Computed values

- NbCuNi$_6$ in Cmmm, -1% biaxial strain in the (001) plane: PET-OMAD-S (machine-learned potential) energy relative to the unstrained cell 2.621 meV/atom, mean in-plane stress, positive in tension -3.669 GPa
- Pb$_4$SnS$_4$Se in R$\bar{3}$m, +1% biaxial strain in the (0001) plane: DFT-r2SCAN energy relative to the unstrained cell 1.348 meV/atom, mean in-plane stress, positive in tension 0.800 GPa